{"formula": "IrPdSi2", "sg": "Pmn21, orthorhombic", "case": "biaxially strained by -3% in the (001) plane", "xc": "r²SCAN", "longest Ir–X distance (X = first-shell neighbor) [Å]": 3.008, "lattice strain perpendicular to the (001) planes [%]": 2.676}
{"formula": "AlCu", "sg": "Pmmn, orthorhombic", "case": "biaxially strained by +3.6% in the (010) plane", "xc": "r²SCAN", "remark": "doubtful", "strain-induced change in total energy [meV/atom]": 14.64}
{"formula": "LaLuY2O6", "sg": "Pm, monoclinic", "xc": "r²SCAN", "computed bandgap [eV]": 4.42}
{"formula": "Li2Fe2PAs", "sg": "P4mm, tetragonal", "case": "uniaxially strained by -1.5% along [001]", "xc": "LDA", "near-Fermi-level density of states (DOS, window half-width ≈ 0.2 eV) [states/eV per atom]": 0.558}